crystal, space group, system, functional, remark, result
CoLa2MnO6, #148, -, r²SCAN, -, ΔE_f -2.81 eV/atom
Sc4RuCo, #123, -, PBEsol+DMFT, -, largest screened d-shell local moment in the paramagnetic phase 0.440 μ_B; max. d-shell μ_inst 1.452 μ_B; quasiparticle mass enhancement 1.347
ordered Cs0.5K0.5CdAs, #156, -, HSEsol, -, theoretical energy gap 0.19 eV
Cs2Hg2Br2I3Cl, Pm, +1.6% uniaxial strain along [001], HSE, doubtful: it relaxed to a cell whose proportions differ from the given one's by over 8%, theoretical energy gap 3.31 eV
CuBaOH, #129, -, MACE-MPA-0 (machine-learned potential), -, average volume per atom 14.9 Å³/atom
Ta3NbRu3Co, #38, +3% shear deformation between [100] and [001], GGA-PBEsol, "doubtful: the average over energy may be far from the value at the Fermi level itself, and can even change the other way", density of electronic states g(E) within roughly 0.2 eV on either side of the Fermi level 0.927 states/eV per atom
Mg3Cd2HgTe6, #8, uniaxially strained by +3% along [100], GGA-PBEsol, -, average volume per atom 34.2 Å³/atom
BaIrO2, Cmcm, +1% biaxial strain in the (010) plane, r2SCAN+SOC, -, average volume per atom 17.5 Å³/atom
calcium metaniobate, #12, -, r²SCAN, -, electron effective mass 1.22 m₀
carbon tetrabromide, #15, -, LDA, -, theoretical energy gap 2.71 eV
Ta4W3Ru, C2/m, -, MACE-MPA-0 (machine-learned potential), -, G_H 116.5 GPa; isotropic Young's modulus in the Voigt–Reuss–Hill (VRH) scheme 308.5 GPa; maximum phonon frequency at Γ (simulation cell) 191.3 1/cm; relative energy vs. Pmmm ordering 2.186 meV atom⁻¹; Voigt-Reuss-Hill Poisson ratio ν_VRH 0.324; polycrystalline longitudinal sound velocity 5.134 km s⁻¹
Li4BaAs2, #166, -, r²SCAN, -, electron effective mass 0.44 m₀
HfCoPdIn, #215, -, LDA, doubtful, density of electronic states g(E) within roughly 0.4 eV on either side of the Fermi level 0.701 states/eV per atom; highest spin moment of any atom 0.708 μ_B
CuIn3As2Se2, #115, -, r²SCAN, -, elastic constant C44 33.95 GPa; Voigt-Reuss-Hill Poisson ratio ν_VRH 0.309; polycrystalline longitudinal sound velocity 4.038 km s⁻¹; aggregate shear-wave velocity V_S 2.123 km s⁻¹; elastic-constant Debye temperature T_D 236.9 K
NbV5, #65, -1% equibiaxial strain in (001), r²SCAN, -, average volume per atom 14.0 Å³/atom
ordered Al0.25In0.125Ga0.625As0.875Sb0.125, #6, -, HSE, -, theoretical smallest valence-to-conduction band gap at the same k-point 0.421 eV